Computed values

[r2SCAN] CoCrAs₂ in P-3m1: number of electrons in occupied 3d states per Cr atom = 5.0, mean energy of the filled chromium 3d states measured from the Fermi level = -2.28 eV, number of electrons in occupied 3d states per Co atom = 7.9, mean energy of the filled cobalt 3d states measured from the Fermi level = -2.09 eV, number of electrons in occupied 4s states per As atom = 1.6, mean energy of the filled arsenic 4s states measured from the Fermi level = -11.64 eV
[r2SCAN] IrIn₂O₆ in P4₂/mnm: electron effective mass in the ab plane = 2.8 m0, electron effective mass along [001] = 3.1 m0
[r2SCAN+rVV10] C₂₆H₁₈Br₂Cl₂CuN₄O₆S₂ in P-1: Weiss temperature = -3.0 K
[HSE06] RaNaPS₄ in P2₁/m: calculated VBM–CBM gap = 3.46 eV
[r2SCAN] PtCaBaO₃ in C2/m: modulus of elasticity in shear = 52.3 GPa, E = 135 GPa, Poisson's ratio ν = 0.30, D_calc = 7.54 g/cm³, bulk modulus (K) = 104 GPa, universal anisotropy = 1.5
[r2SCAN] La2Fe4Co13 in R3m: Bader volume averaged over La sites = 19.5 Å³, Bader volume averaged over Fe sites = 11.7 Å³, Bader volume averaged over Co sites = 13.2 Å³
[r2SCAN+U] Ba2CuMgNi2F14 in P-1: atomic volume = 12.6 A^3/atom
[r2SCAN] GaFe₅Nb₂B₂ in P4/mbm: local magnetic moment on Nb = -0.04 μ_B
[r2SCAN] RuHf₃ in Immm: reflectance at a wavelength of 450 nm = 52 %, reflectance at a wavelength of 550 nm = 54 %, reflectance at a wavelength of 633 nm = 55 %, reflectance at a wavelength of 650 nm = 55 %
[r2SCAN + SOC] Rb3Sr3IO8 in R-3m: spin splitting of the valence band = 0.00 meV, k-linear spin-splitting coefficient of the valence band = 0.00 eV Å, conduction-electron spin splitting = 0.00 meV, spin-splitting coefficient α for conduction electrons = 0.00 eV Å
[r2SCAN] Au₆Ba₁₂Sb in Im-3: principal EFG component V_zz at the Ba site = 4.02 ×10²¹ V/m², Ba-site field-gradient asymmetry parameter = 0.48, size of the Ba NMR quadrupolar coupling C_Q = 22.9 MHz, position of the highest-frequency peak in the barium NQR spectrum = 11.9 MHz, principal EFG component V_zz at the Sb site = 0.00 ×10²¹ V/m²
[r2SCAN+rVV10] BiRhSr in Pnma: number of electrons in occupied 4d states per Rh atom = 8.7, mean energy of the filled rhodium 4d states measured from the Fermi level = -1.84 eV, number of electrons in occupied 6s states per Bi atom = 1.7, mean energy of the filled bismuth 6s states measured from the Fermi level = -11.18 eV, number of electrons in occupied 6p states per Bi atom = 3.8, mean energy of the filled bismuth 6p states measured from the Fermi level = -2.95 eV